Computed values

r2SCAN+rVV10 gives Al$_{2}$TeSe$_{4}$ [I4/m] a volume of 25.9 Å³/atom.